Calculated properties

Q: What does RPBE give for B substituting for Si at the (011) twin boundary in C54 TiSi2 (0.88 solute atoms per nm², with a the shortest axis and c the longest) (remark: not checked against measurements)?
A: The segregation energy from the same sort of site in bulk TiSi2 (negative if bound) (most stable site) is -0.55 eV.